Simulation summary

Crystal; Case; Functional; Remark; Result
amorphous SiO2 dried to 1.4 free OH per nm², with strained Si atoms exposed; reaction AsH3 → AsH2* + H* (with the H going to the surface's O, opening one of the surface's Si-O bonds), surface cell area 1.45 nm²; r2SCAN+rVV10; "this method missed its lab check on barriers; one patch of a glass that a learned potential made; the slab has a lower form"; "transition-state energy relative to the adsorbed state 1.07 eV; ETS − E(separated reactants) 0.66 eV"
otherwise hydrogen-covered silicon (001)-(2×1) surface with SB steps in the nonrebonded configuration; reaction H2O(g) → OH* + H* (dissociative adsorption) at two neighbouring atoms of a step's edge (bare Si and bare Si), 4.73 nm² supercell; rev-vdW-DF2//r2SCAN+rVV10; "r2SCAN+rVV10 missed its lab check on barriers; a lower path may exist; a spin crossing wasn't calculated"; "forward reaction barrier from the adsorbed state 0.06 eV; saddle-point energy relative to the separated reactants -0.93 eV; energy barrier of the reverse step 1.92 eV"